DFT results

| Formula | Case | Method | Remark | Result |
|---|---|---|---|---|
| zinc-blende SiGe | Sn$_\text{Ge}$-F$_\text{i}$ associate, ordered alloy, charge state -1 | r2SCAN | such values missed their lab check; one k-point can split like atoms by about 0.3 eV | initial-state Ge 2p core-level binding-energy shift relative to the perfect crystal, averaged over 3 atoms 2.5 Å from the defect center -0.53 eV; initial-state Ge 2p core-level binding-energy shift relative to the perfect crystal, averaged over 4 atoms 4.6 Å from the defect center -0.27 eV; initial-state Ge 2p core-level binding-energy shift relative to the perfect crystal, averaged over 2 atoms 6.1 Å from the defect center -0.34 eV |
| germanium | Pt$_\text{Ge}$ center, at the experimental lattice parameters, charge state -2 | r2SCAN | such values missed their lab check; one k-point can split like atoms by about 0.3 eV | initial-state Ge 2p core-level binding energy shift relative to pristine bulk for an atom 2.4 Å from the defect center (3rd highest value among 3 inequivalent site types at that distance) -1.05 eV; mean initial-state Ge 2p binding energy shift from the pristine crystal for 2 atoms at 2.4 Å from the defect centre, 2nd highest in value of 3 inequivalent sets there -0.94 eV; initial-state Ge 2p ΔBE referenced to the defect-free host (1 atom, distance to defect center 2.4 Å, algebraic maximum over 3 nonequivalent sites at that distance) -0.62 eV; initial-state Ge 2p core-level binding-energy shift relative to the perfect crystal, averaged over 2 atoms 3.8 Å from the defect center -0.37 eV; mean Ge 2p BE shift vs. defect-free bulk in the initial-state approximation (2 atoms 3.9 Å from the defect centre, lower-valued of 2 groups at this distance) -0.53 eV; Ge 2p BE(defective) − BE(pristine), initial state only, 2-atom mean for the higher-valued of 2 kinds of site at 3.9 Å from the defect centre -0.38 eV |